DFT results

crystal  symmetry  theory  remark  result
Cd4HgS3Se2  No. 44  DFT (PBEsol)  -  bulk modulus 57 GPa
CaZrF6 (calcium hexafluorozirconate)  No. 12  mBEEF  -  volume 20 Å³ per atom
BaCuZn2  No. 166  OFR2  doubtful: it includes the strain energy of another functional's geometry  energy of formation -0.2 eV per atom
CaLuSe2  No. 166  SevenNet-l3i5 (machine-learned potential)  -  lowest optical phonon at the zone centre (negative if imaginary) 107.1 cm⁻¹
Sc6Co4NiPd  I4/mmm  r2SCAN meta-GGA  -  density 5.809 g/cm³; mean distance to the nearest neighbour 2.722 Å; lattice constant a 4.492 Å; lattice constant c 19.00 Å; mean distance from Pd to its 14 nearest neighbours 2.954 Å; mean distance from Ni to its 14 nearest neighbours 2.952 Å
LuZrZn6  No. 187  OFR2  -  density of states within about 0.2 eV of the Fermi level 0.408 states/eV per atom
Zn2GeSiAs4  No. 82  optB88-vdW  -  volume 23 Å³ per atom
SrRhAl6  No. 123  MS-PBEl  -  density of states within about 0.2 eV of the Fermi level 0.341 states/eV per atom